Computed values

Calculations on lead at the zinc position (Pb$_\text{Zn}$) in MgZn$_{7}$Se$_{8}$ (space group No. 216) (ordered-alloy cell, site 4b, Se coordination number 4, mean interatomic distance to these Se atoms 2.47 Å) with DD-RSH-CAM yield a ZPL position for electron capture by a center of charge +1 of 1.80 eV, a lattice relaxation energy for electron capture by the +1 charge state of 0.32 eV, an average vibrational quantum for electron capture by a centre of charge +1 of 24 meV, a lower bound to the Huang-Rhys S factor for electron capture at a centre in charge state +1 of 13.3, a classical energy barrier to non-radiative electron capture by the defect in charge state +1 of 1.76 eV and a luminescence peak if a centre of charge +1 captures an electron radiatively of 1.49 eV.